We ran r2SCAN ΔSCF on a complex of substitutional Be on the Ga site and substitutional S on the O site (Be_{Ga}–S_{O}) in monoclinic gallium oxide (charge +3, on the O site with 4 Ga at 1.87 to 2.07 Å and the Ga site with 6 O at 1.94 to 2.07 Å, atom: Be with 3 O at 1.58 to 1.65 Å and 1 S at 2.12 Å, part of the defect) (remark: such values missed their lab check, which had only other elements; functionals differ on Be's initial-state shifts) and found that its initial-state part of the Be 1s shift (relative to Be on Ga's site at charge -1) is 2.03 eV and its final-state (screening) part of the Be 1s shift (relative to Be on Ga's site at charge -1) is -0.34 eV.